First-principles data

We ran HSE06 hybrid DFT on C on O's site next to N on O's site in monoclinic HfO2 (P21/c) (charge +2, spin 1/2, on the O site with 3 Hf at a mean 2.08 Å and the O site with 3 Hf at a mean 2.08 Å, about C1 symmetry, nucleus: Hf with 6 O at 2.03 to 2.25 Å and 1 C at 2.38 Å, 2.38 Å from the atom with the most spin) (remark: hardly checked against measurements for such a metal; the orbital term is left out, and may be large; the isotropic part lacks core polarization) and found that its isotropic component of the ¹⁷⁷Hf hyperfine tensor is 45.6 MHz and its b(¹⁷⁷Hf) in A∥ = a + 2b is 5.00 MHz.